hafnium disulphide (Fd-3m)
functional: GGA-PBE
mean atomic volume: 23.3 Å^3/atom

Pt4GeSi3 (Pmc21)
functional: GGA-PBE
remark: doubtful: it includes the strain energy of another functional's geometry
E_f: -0.60 eV per atom

Al4PAs3 (Amm2)
functional: GGA-PBE
K_0: 70 GPa

Ge5Si (Imm2), biaxial ε_∥ = +1.5%, (001) plane
functional: GGA-PBEsol
mean atomic volume: 22.7 Å^3/atom